First-principles data

amorphous In-Ga-Zn oxide (In:Ga:Zn = 3:2:1), Ga atom (bonded to 5 O at 1.81 to 2.01 Å), defect-free, quenched sample 1; LAK on r²SCAN geometries (remark: such values missed their lab check; a learned potential made the glass; the sign means little, as η is near 1); quadrupole interaction constant C_Q of the ⁷¹Ga nucleus: 22.9 MHz
amorphous gallium zinc oxide with an atomic Ga:Zn ratio of 2:1, Ga atom (bonded to 4 O; 3.06 Å from the defect) (the lower in coupling of 2 such) at interstitial H (charge +1; as a hydroxyl; nearest metals Zn at 2.3 Å, Ga at 2.4 Å, Zn at 2.6 Å, Zn at 2.8 Å and Ga at 3.1 Å); LAK on r²SCAN geometries (remark: such values missed their lab check; a learned potential made the glass); quadrupole interaction constant C_Q of the ⁷¹Ga nucleus: 8.2 MHz
amorphous form of InGaZnO4, Ga atom (bonded to 4 O; 2.73 Å from the defect) at interstitial H (charge +1; as a hydroxyl; nearest metals In at 2.5 Å, In at 2.7 Å, Ga at 2.7 Å, Ga at 2.9 Å and In at 3.1 Å); LAK on r²SCAN geometries (remark: such values missed their lab check; a learned potential made the glass); quadrupole interaction constant C_Q of the ⁷¹Ga nucleus: 9.3 MHz
a-InGaZnO (In:Ga:Zn = 2:1:1), Ga atom (bonded to 5 O; 4.00 Å from the defect) at an O vacancy (charge 0; the missing O was bonded to 2 In and 2 Zn; nearest metals In at 1.3 Å, In at 1.8 Å, Zn at 2.3 Å, Zn at 2.7 Å and Ga at 3.5 Å); r2SCAN meta-GGA (remark: such values missed their lab check; a learned potential made the glass; includes a lasting rearrangement of the glass; the sign means little, as η is near 1); quadrupole interaction constant C_Q of the ⁷¹Ga nucleus: -19.0 MHz; η (EFG): 0.96